formula, space group, system, theory, result
Cd6SSeTe4, P3m1, -, DFT-r2SCAN, electron effective mass 0.10 m0
La5Nb2O12, C2/m, uniaxial strain ε = +1.5% along [100], DFT-r2SCAN, average volume per atom 15.6 Å3/atom
Au8SF6, R-3, -, PET-MAD-S 1.6+D3(BJ) (machine-learned potential), Voigt–Reuss–Hill shear modulus 10.04 GPa; aggregate Young's modulus Y (VRH) 29.07 GPa; C11 107.3 GPa; C12 90.67 GPa; C13 85.16 GPa; C33 99.02 GPa
Ta5CoRu5Pt, Imm2, -, vdW-DF, mean density of states in a window of roughly ±0.4 eV centred on E_F 0.785 states/eV per atom